DFT results

* Bi4In2S9 in P-3c1: r2SCAN+rVV10 electron effective mass 0.30 m_e
* CrVB2 in Amm2: r2SCAN compression modulus 303 GPa
* C10H20Cl2N2O2Si2 in P21/c: r2SCAN+rVV10 nearest-neighbour H–C distance 1.09 angstrom, nearest-neighbour C–O distance 1.26 angstrom, nearest-neighbour N–C distance 1.32 angstrom, nearest-neighbour Si–C distance 1.86 angstrom, nearest-neighbour Si–Cl distance 2.31 angstrom
* NaLiF2 in R-3m: r2SCAN with spin–orbit coupling bandgap (r2SCAN, SOC included) 8.22 eV